formula, system, functional, remark, result
film of ZrO2 on SiO2-covered Si(001), mean line of the regular Si atoms inside the Si in a stack, HSE06 ΔSCF, one small model of the interface, "core-level Si 2p binding energy (from the valence band maximum of Si, calibrated to one measured line) 99.13 eV"
amorphous HfO2 and amorphous SiO2 between TiN(001) electrodes with 1.7 more O per nm², Si atom (bonded to 4 O at 1.61 to 1.63 Å; 3.5 Å into the amorphous SiO2 from the electrode's outer plane) in a stack, LAK ΔSCF on r2SCAN geometries, atoms' shifts narrowly missed their lab check; one small model of the interface; the oxide's binding energies are probably too high, "core-level Si 2p binding energy (from the Fermi level, calibrated to one measured line) 103.13 eV"
"metal-insulator-metal stack (amorphous SiO2, Mo(110) electrodes, O excess of 1.8 atoms/nm²)", Si atom (bonded to 4 O at 1.61 to 1.62 Å; 5.3 Å into the amorphous SiO2 from the electrode's outer plane) in a stack, r2SCAN ΔSCF, "atoms' shifts narrowly missed their lab check; one small model of the interface; the stack has a lower, rebuilt form; the oxide's binding energies are probably too high", "core-level Si 2p binding energy (from the Fermi level, calibrated to one measured line) 103.64 eV"
"metal-insulator-metal stack (amorphous SiO2, Ru(0001) electrodes, O excess of 1.1 atoms/nm²)", Si atom (bonded to 4 O at 1.63 to 1.64 Å; 5.4 Å into the amorphous SiO2 from the electrode's outer plane) in a stack, PBEsol ΔSCF on r2SCAN geometries, atoms' shifts narrowly missed their lab check; one small model of the interface; the oxide's binding energies are probably too high, "core-level Si 2p binding energy (from the Fermi level, calibrated to one measured line) 103.60 eV"